DFT results

Within rev-vdW-DF2, an ordered monolayer of the phosphonic acid C12H27O3P (R-PO(OH)2 → RPO3H* + ½ H2, R = dodecyl) on bare (100)-oriented copper surface (remark: not checked against measurements; a small difference, which magnifies errors) is found to have a ΔE_rxn per additional molecule for a coverage change from 3.94 to 4.51 nm⁻² (exothermic if negative) of -3.8 eV. An inhibitor layer of imidazole (bound by imidazole → imidazole*) on amorphous Al2O3 with 7.2 OH per nm² (1.11 nm² cell) was studied in optB88-vdW//r²SCAN+rVV10 (remark: r2SCAN+rVV10 missed its lab check on layers' densities and losses; one patch of a glass that a learned potential made; the slab has a lower form), where its coverage-dependent reaction energy per added molecule (0 to 0.9 molecules per nm²) equals -1.58 eV. An ordered monolayer of the thiol C12H26S (R-SH → RS* + ½ H2, R = dodecyl) on uncoated TiN(100) substrate was studied in BEEF-vdW on rev-vdW-DF2 geometries (remark: not checked against measurements; a small difference, which magnifies errors), where its ΔE_rxn per additional molecule for a coverage change from 3.20 to 3.74 nm⁻² (exothermic if negative) equals 0.1 eV and its ΔE_rxn per additional molecule for a coverage change from 3.74 to 4.48 nm⁻² (exothermic if negative) equals -2.9 eV. An ordered monolayer of the alkyne C8H6 (Si-H* + R-C≡CH → Si-CH=CHR*, R = phenyl) on Si(111):H (1 H per topmost Si) was studied in rev-vdW-DF2 (remark: not checked against measurements; a small difference, which magnifies errors), where its ΔE_rxn per additional molecule for a coverage change from 3.13 to 3.91 nm⁻² (exothermic if negative) equals -2.9 eV and its ΔE_rxn per additional molecule for a coverage change from 3.91 to 5.21 nm⁻² (exothermic if negative) equals -1.8 eV. Within rev-vdW-DF2//r²SCAN+rVV10, an inhibitor layer of chlorotrimethylsilane (bound by SiMe3Cl → SiC3H9* + Cl*) on Mo (110), bare (surface cell area 1.54 nm²) (remark: r2SCAN+rVV10 missed its lab check on layers' densities and losses; its electronic state is in doubt) is found to have a coverage-dependent reaction energy per added molecule (0 to 0.7 molecules per nm²) of -2.37 eV, a coverage-dependent reaction energy per added molecule (0.7 to 1.3 molecules per nm²) of -2.49 eV, a coverage-dependent reaction energy per added molecule (1.3 to 2 molecules per nm²) of -2.27 eV and a coverage-dependent reaction energy per added molecule (2 to 2.6 molecules per nm²) of -0.91 eV. Within HSE06-D3(BJ)//r²SCAN+rVV10, an inhibitor layer of dichlorodimethylsilane (bound by SiMe2Cl2 + H* → SiC2H6Cl* + HCl) on a-SiO₂ with a surface OH coverage of 4.1 per nm² (surface cell area 1.45 nm²) (remark: r2SCAN+rVV10 missed its lab check on layers' densities and losses; one patch of a glass that a learned potential made; the slab has a lower form; this layer may not form) is found to have a coverage-dependent reaction energy per added molecule (0 to 0.7 molecules per nm²) of -0.67 eV, a coverage-dependent reaction energy per added molecule (0.7 to 1.4 molecules per nm²) of -0.39 eV, a coverage-dependent reaction energy per added molecule (1.4 to 2.1 molecules per nm²) of -0.37 eV, a coverage-dependent reaction energy per added molecule (2.1 to 2.8 molecules per nm²) of -0.21 eV and a coverage-dependent reaction energy per added molecule (2.8 to 3.4 molecules per nm²) of 0.20 eV. An inhibitor layer of ethanethiol (bound by EtSH → C2H5S* + ½ H2) on bare W(110) (1.48 nm² cell) was studied in RPBE//r²SCAN+rVV10 (remark: r2SCAN+rVV10 missed its lab check on layers' densities and losses), where its coverage-dependent reaction energy per added molecule (0 to 0.7 molecules per nm²) equals -1.71 eV, its coverage-dependent reaction energy per added molecule (0.7 to 1.3 molecules per nm²) equals -1.65 eV, its coverage-dependent reaction energy per added molecule (1.3 to 2 molecules per nm²) equals -1.65 eV, its coverage-dependent reaction energy per added molecule (2 to 2.7 molecules per nm²) equals -1.53 eV, its coverage-dependent reaction energy per added molecule (2.7 to 4 molecules per nm²) equals -1.18 eV and its coverage-dependent reaction energy per added molecule (4 to 4.7 molecules per nm²) equals -1.16 eV. An inhibitor layer of bis(dimethylamino)dimethylsilane (bound by SiMe2(NMe2)2 → SiC6H17N2* + ½ H2) on Pt (111), bare (surface cell area 1.67 nm²) was studied in RPBE//r²SCAN+rVV10 (remark: r2SCAN+rVV10 missed its lab check on layers' densities and losses), where its coverage-dependent reaction energy per added molecule (0 to 0.6 molecules per nm²) equals 0.84 eV.